Calculated properties

At the DFT-r2SCAN level, monoclinic YMnFeO4 in #12 shows an E_hull (compound itself excluded from the hull) of 28 meV atom⁻¹.

At the DFT-r2SCAN level, Zr2WC3 in C2/m (remark: with spin-orbit coupling) shows an E_hull (compound itself excluded from the hull) of 82 meV atom⁻¹.

At the r2SCAN+rVV10 level, orthorhombic In in #63 shows an E_hull (compound itself excluded from the hull) of -7 meV atom⁻¹ and a DOS at EF of 0.41 per eV per atom.

According to HSEsol, monoclinic Pb7PdAl16Se16S16 in #5 (remark: with spin-orbit coupling) has an E_hull (compound itself excluded from the hull) of 43 meV atom⁻¹.

At the DFT-r2SCAN level, rhombohedral Cs3Ga13As10 in #148 shows an E_hull (compound itself excluded from the hull) of 44 meV atom⁻¹.

At the r2SCAN+rVV10 level, CdS in C2/m shows an E_hull (compound itself excluded from the hull) of 52 meV atom⁻¹.

According to r2SCAN+U, monoclinic Sc3IrV4O16 in #12 has an E_hull (compound itself excluded from the hull) of 24 meV atom⁻¹.

According to r2SCAN+rVV10, CdGe11Se12 in Pmc21 has an E_hull (compound itself excluded from the hull) of 24 meV atom⁻¹.